Calculated properties

formula & case & method & remark & result \\
\hline
C_O with added F near the a-SiO₂/a-InGaZnO₄ interface & d_int = 1.7 Å (in a-InGaZnO₄, from interface #1) & HSE06 hybrid DFT & one site in one model; one charge is only metastable; the glass itself may hold the carrier; the passivant doesn't stay bonded at the defect; includes a wider rearrangement of the stack; an unsure charge correction; this method missed its lab check & transition level above valence band of amorphous InGaZnO4 (+5/+3) 2.77 eV; transition level above valence band of amorphous InGaZnO4 (+3/-1) 2.97 eV \\
N_O near the a-Al₂O₃/a-InGaZnO₄ interface & at a depth of 2.6 Å in amorphous Al₂O₃ from interface 2, 2-fold coordinated by Al & HSE06 hybrid DFT & one site in one model; one charge is only metastable; this method missed its lab check & transition level above valence band of amorphous InGaZnO4 (0/-1) 2.67 eV; transition level below conduction band of amorphous InGaZnO4 (0/-1) -0.04 eV; transition level above valence band of amorphous Al2O3 (0/-1) 2.44 eV; transition level below conduction band of amorphous Al2O3 (0/-1) 2.99 eV \\